{"compound": "LiBSiS₄", "space_group": "I4̄", "method": "GGA-PBEsol", "lowest optical phonon at the zone centre (negative if imaginary) [cm⁻¹]": 123.6, "mean electronic relative permittivity": 5.432, "long-wavelength refractive index (mean over directions)": 2.331, "birefringence (extraordinary less ordinary index)": 0.024}